{"formula": "rhombohedral Cl₃Ge₂Hg₂N₃", "sg": "No. 146", "xc": "PBEsol+D3", "theoretical band gap [eV]": 0.28}
{"formula": "monoclinic ordered Mg₀.₇₅Zn₀.₂₅S", "sg": "No. 12", "case": "(010) in-plane biaxial strain of +2.4%", "xc": "HSE06@PBE", "theoretical band gap [eV]": 2.48}
{"formula": "alpha-quartz germanium(IV) oxide", "case": "ε = +1.5% along [112̄0], all other strain components zero", "xc": "hybrid DFT (HSE06)", "theoretical band gap [eV]": 5.04, "experiment": "unstrained GeO2 (hexagonal, quartz type, P3121): band gap = 6.6 eV"}
{"formula": "AlCZr₂ MAX phase", "case": "-1% uniaxial deformation along [0001]", "xc": "DFT-PBEsol", "theoretical band gap [eV]": 0.00}